{"formula": "Ni2Pt3Co", "sg": "C2/m", "case": "biaxial ε∥ = +0.75%, (001) plane", "xc": "EAM (force field)", "energy difference ΔE with respect to the unstrained lattice [meV/atom]": 0.961, "direction-averaged in-plane stress σip (positive for tension) [GPa]": 1.625}